Calculated properties

PBEsol predicts that LiTaO₃ (R3c, #161) (LiNbO3-type structure, in shear on (0001) along [2-1-10], other stresses relaxed) has a true shear stress τ at γ = 15.8% of 9.04 GPa and a true shear stress τ at γ = 17.5% of 8.42 GPa.
ωB97X-D3(BJ) predicts that the gas-phase ligand exchange Cu(Me-amd) + AlCl3 → CuCl + Al(Me-amd)Cl2 (Me-amd: N,N'-dimethylacetamidinate) has a d(Cu–Cl) of the new bond in the first product of 2.08 Å, a Cu-Cl Mayer BO (bond formed, product 1) of 0.94, a q_Hirshfeld(Cu) in product 1 of 0.42 e, an Al–N internuclear separation for the new bond in the second-listed product of 1.90 Å, an Al–N Mayer bond order in the second product (new bond) of 1.46 and a Hirshfeld charge at the Al center of the second product of 0.46 e.
r2SCAN+rVV10 gives the etch step (*O)2SiF2 + H(g) → (*O)SiHF2 + *O• (H• breaking the Si-O back bond, from the Si side) on a-SiO₂ (4.1 F/nm²) (at a site with one Si that starts bonded to F at 1.56, F at 1.58, O at 1.60 and O at 1.61 Å, whose 1.60 Å bond breaks, 1.45 nm² cell) (remark: one patch of a glass that a learned potential made; one site of one small amorphous model; the surface is metastable, as it has a lower form) a ZPE correction to E_a (adsorbed state → TS) of 0.10 eV, a ZPE(TS) − ZPE(separated reactants) of 0.13 eV, a vibrational zero-point correction to ΔE_ads of the unreacted molecule of 0.03 eV and a ZPE correction to ΔE_rxn (product relative to separated reactants) of 0.17 eV.
r²SCAN gives V_O near the SiO₂/4H-SiC interface, polar (0001) and (000-1) faces (0.9 Å into the amorphous SiO2 from interface 1, the Si face, (0001), of 4H-SiC against SiO2, at a site bonded to 2 Si) (remark: one site in one model; the same calculation in HSE06 missed its lab check) a Hubbard U of the defect level, U_eff, with q = +1 as the middle charge state of -0.87 eV.
r2SCAN+rVV10//rev-vdW-DF2 gives the dissociation step cyclo[C(CH₂CH₃)(SiH₃)CHCHCHCH]_ads → CpEt_ads + SiH₃_ads on the NiSi(111) slab with Ni and Si in its terminating layer (remark: the same calculation in rev-vdW-DF2 missed its lab check; a much lower path may exist; only an estimate, as no saddle converged) an intrinsic activation energy of the surface step, from the adsorbed reactant of 1.73 eV and a transition-state energy relative to the gas-phase reactant of -0.34 eV.
LAK on r2SCAN geometries gives a Ga atom (neighbours O at 1.82, 1.84 and 1.85 Å; H at 1.70 Å; nearest metal Zn at 2.95 Å; 1.7 Å from the defect) at an O vacancy holding one H (charge +1; as H on metal; the missing O was bonded to 1 In, 1 Ga and 2 Zn; nearest metals Ga at 1.9 Å, Zn at 2.0 Å, Zn at 2.4 Å, In at 2.8 Å and Zn at 3.6 Å) in amorphous In-Ga-Zn oxide (In:Ga:Zn = 1:3:6) (remark: such values missed their lab check; a learned potential made the glass) a nuclear quadrupole coupling constant C_Q of ⁷¹Ga of 25.3 MHz and an asymmetry parameter of the nuclear quadrupole interaction of 0.16.
r²SCAN gives Wᵢ in rutile GeO₂ (remark: this charge state isn't settled) a Q_Bader(W), q = +3 of 2.32 e and a Q_Bader(W), q = +2 of 1.97 e.
LAK on r2SCAN geometries predicts that a Ga atom (neighbours O at 1.79, 1.85 and 1.93 Å; nearest metal Zn at 2.92 Å; 1.85 Å from the defect) with the most spin in its sphere at an O vacancy (charge +1; the missing O was bonded to 1 In and 2 Ga; nearest metals Ga at 1.9 Å, In at 2.2 Å, Ga at 2.6 Å, Zn at 3.2 Å and Zn at 3.3 Å) in low-density amorphous structure of InGaZnO₄ at 4.75 grams per cubic centimetre (remark: a learned potential made the glass; this form is never the stable one in HSE06) has a local s spin magnetization inside the PAW sphere of 0.059 electrons, a p-projected spin density integrated over the atomic PAW sphere of 0.068 electrons and a d spin density integrated over the atom's PAW sphere of 0.012 electrons.
r2SCAN+rVV10 gives an isolated W atom on a single WS₂ layer a nearest-neighbour distance to S at the saddle point for the most facile hop of 2.53 Å, a Δz from the clean surface's topmost atom, at the saddle point of the hop with the lowest activation energy of 1.97 Å, a Bader charge at the saddle point of the lowest-barrier hop of 0.45 e and a magnitude of the adatom's Hirshfeld magnetic moment (spin only) at the easiest hop's transition state of 4.77 μ_B.
optB88-vdW//rev-vdW-DF2 gives atomic F adlayer on Rh(211) (1.07 nm² cell) (remark: lies above a mixture of thinner and denser layers in rev-vdW-DF2) an average formation energy per adsorbate at a coverage of 11.2 nm⁻², relative to gas-phase F₂ of -2.55 eV.
ωB97X-D3(BJ) predicts that gaseous GeH2F2 (name: difluorogermane) has a Hirshfeld charge on Ge of 0.54 e, a net charge on each H atom from Hirshfeld population analysis of -0.03 e and a net charge on each F atom from Hirshfeld population analysis of -0.24 e.
r2SCAN-D4/SMD//B3LYP-D4 with no outer waters predicts that the aqueous half-reaction [RuO2F(OH)2]⁻ + H2O + 2 H⁺ + 2 e⁻ ⇌ [RuF(OH)4(H2O)]⁻ (remark: the same calculation in ωB97M-V/SMD missed its lab check; the method's mean absolute error on like measurements is 0.26 V; a closed shell was kept, though an open one is lower) has a standard potential E° vs. SHE of 0.64 V.
r2SCAN+rVV10 gives 3-hexyne adsorbed on W(110), with half a layer of O in threefold hollows (2×1) (coverage 0.88 per nm², intact) (remark: a bond of the surface opens) a length of the shortest adsorbate-to-surface C-W bond of 2.17 Å and a largest adsorption-induced change in C-C bond length of 0.223 Å.
r2SCAN-D4/SMD//B3LYP-D4 predicts that the Si–H cleavage reaction of Si(OH)₂F-H with HF₂⁻ in water (3 further explicit waters, etchant at 1 mol/L, associative path) (remark: this method missed its lab check) has a relative Gibbs energy of the pre-reactive complex (25 °C, separated reactants as zero) of -2.6 kJ mol⁻¹, a Gibbs free energy change at 25 °C from the separated reactants to transition state 1 (Si-F bond-forming step) of 15.7 kJ mol⁻¹, a Gibbs energy of the addition intermediate at 25 °C measured from the isolated reactants of -2.1 kJ mol⁻¹, a Gibbs free energy ΔG at 25 °C of the second transition state, in which the Si–H bond breaks and hydrogen is transferred, referenced to infinitely separated reactants of 32.4 kJ mol⁻¹ and a G_rel of the product complex (25 °C, reference: infinitely separated reactants) of -104.4 kJ mol⁻¹.
HSE06 (relaxed in HSE06) + transition-state theory with r2SCAN prefactors gives an O vacancy in amorphous In-Zn oxide (In:Zn = 1:2) (156-atom sample no. 1) (remark: a learned potential made the glass; not checked against measurements; the highest saddle's energy is only estimated) a log₁₀(D / cm² s⁻¹) in charge state +2 at 100 °C of -19.9, a log₁₀(D / cm² s⁻¹) in charge state +2 at 200 °C of -16.0, a log₁₀(D / cm² s⁻¹) in charge state +2 at 300 °C of -13.5 and a log₁₀(D / cm² s⁻¹) in charge state +2 at 400 °C of -11.7.
r2SCAN+rVV10 gives planar-constrained hexagonal h-AlN with 8.33% of the cations replaced by B (clamped to the wurtzite phase's (0001) plane at +1% biaxial strain, one quasi-random Al44B4N48 cell) a volume per cation of 18.61 Å3, a lattice constant ratio (c/a) of 1.454 and an average biaxial film stress σ_f (compressive negative) of -19.5 GPa.
PBEsol ΔSCF on r2SCAN+rVV10 geometries predicts that a Si atom (in H8NSi3; bonded to 2 H and N, and to Ge of the surface) of reacted trisilylamine (split into H8NSi3 (on Ge) and H (on Ge)) on p(2×2) asymmetric-dimer reconstruction of clean Ge(100) (coverage 0.78 per nm²) (remark: not checked against measurements; other products may be lower) has a Si 2p3/2 core-electron binding energy shift (ΔCEBE) relative to Si attached to 3 H and N in an isolated SiH₃(NSi₂H₆) molecule of -1.58 eV.
transition-state theory on optB88-vdW//r2SCAN+rVV10 gives bis(ethylcyclopentadienyl)ruthenium adsorbed on a full inhibitor layer of butylphosphonic acid (bound by BuPO3H2 + H* → PC4H10O3* + H2; 5.1 per nm²), less one molecule per cell, on Si(100)-2×1:H, with a single H on every dimer atom (1.18 nm² cell, gas at 10 Pa) (remark: not checked against measurements; with estimated vibrations) a log10 of the equilibrium fractional coverage of the molecular (non-dissociated) precursor state at 250 °C, ignoring its reactions of -5.4.
HSE06-D3(BJ)//r2SCAN+rVV10 predicts that the etch step (*Si)GeH3 + *Si-H → *Si + *Si + GeH4(g) (GeH4 leaving, with a neighbour's H; once the site has reacted with 2 H2) on Si0.5Ge0.5(100)-(2×1), with one H on each dimer atom (at the Ge that starts bonded to H at 1.53, H at 1.53, H at 1.54 and Si at 2.39 Å, whose 2.39 Å bond breaks, 1.22 nm² cell) (remark: r2SCAN+rVV10 missed its lab check on barriers; may include the relief of strain in an etched pit; one random arrangement of the alloy) has a reverse activation energy relative to the adsorbed products of 0.39 eV.
CCSD(T)//PBE0-D3(BJ) gives the gas-phase reaction MoF3(OH)2 → MoF3(OH) + OH (remark: not checked against measurements) a reaction enthalpy for bond cleavage at 298 K of 339.6 kJ mol⁻¹.
binary-encounter-Bethe (BEB) theory on Hartree-Fock orbitals with an ωB97M-V threshold gives gaseous CoF (name: cobalt monofluoride) (remark: not checked against measurements; Hartree-Fock's electronic state may differ from DFT's; a ground state's spin is unsure; spin-contaminated) an electron-impact TICS at 70 eV of 4.07 Å², an electron-impact TICS at 100 eV of 4.18 Å², an electron-impact TICS at 200 eV of 3.79 Å², an electron-impact TICS at 500 eV of 2.59 Å² and an electron-impact TICS at 1000 eV of 1.69 Å².
r2SCAN+rVV10 predicts that the reaction Si-O + H2O → Si-OH + H-O of one molecule with one Si-O bond in amorphous SiO2 with one OH group to six Si (modelled as Si36O75H6) (at one 1.62 Å bond picked as typical, with the attacked Si bonded to 4 O, and the leaving O to 2 Si at an angle of 131° to the bond, at the transition state) (remark: the glass is a bond-switching model) has an imaginary frequency ω_i of the unstable mode in an otherwise rigid glass of 507 cm-1, a Si–O distance (attacked atom to leaving atom) of 1.87 Å, a Si(attacked)–O(molecule) distance of 1.74 Å, an O(molecule)–H(transferred) distance of 1.37 Å and a distance between the leaving O and the transferred H of 1.09 Å.
RPBE predicts that V_Pd–V_Al complex in Pd₂Al₃ (P3̄m1, #164) (remark: the same calculation in r2SCAN missed its lab check on diffusion in compounds) has an effective energy of formation of the defect at 300 °C, stoichiometric crystal of 2.44 eV.
PBE0-D3(BJ)//ωB97X-D3(BJ) gives the gas-phase ion-pair formation e⁻ + SnMe3(GeH3) → SnMe3⁺ + GeH3⁻ + e⁻ (remark: not checked against measurements) a thermochemical threshold at 0 K of 7.48 eV.